Computed values

| crystal | system | theory | remark | calculated doped-minus-undoped band gap difference using the host-like band edges [eV] |
|---|---|---|---|---|
| Pb-substituted 4H-SiC (P63mc, 2.78% of Si atoms replaced, dopant density 1.3×10²¹ cm⁻³) | periodic supercell, dopant charge state q = 0, h site next to 4 C, undoped r2SCAN cell parameters, site point group 3m, SOC not included | HSE06 on r²SCAN geometries | this method missed its lab check; another form is close in energy, and other methods may prefer it | -0.047 |